Computed values

| Formula | Space group | Case | Theory | Result |
|---|---|---|---|---|
| platinum ditelluride | - | isolated sheet, uniaxially strained by +0.75% along a shortest lattice vector | GGA-PBEsol | theoretical minimum direct band gap 1.007 eV |
| cubic WLaMgKO6 | #216 | - | GGA-PBE | theoretical minimum direct band gap 2.618 eV |
| calcite-type aluminum orthoborate | - | - | GGA-PBEsol | theoretical minimum direct band gap 5.881 eV |
| hexagonal Co6TiGe6 | #191 | under biaxial strain of -3% in the (0001) plane | GGA-PBEsol | density of states N(E) averaged over approximately E_F ± 0.4 eV 0.775 states/eV per atom; mean in-plane stress (negative in compression) -12.90 GPa |
| Ti6GaPb | P-6m2 | - | PET-OMat-S (machine-learned potential) | E_form -0.17 eV/atom |
| monoclinic TiSiN2O | #9 | - | HSEsol | theoretical VBM–CBM gap 3.65 eV |
| arsenic tritelluride | - | isolated sheet | r2SCAN+D3(BJ) | electron affinity χ 4.14 eV |
| hexagonal FeSbS2Te2 | #187 | - | rev-vdW-DF2 | E_form -0.04 eV/atom |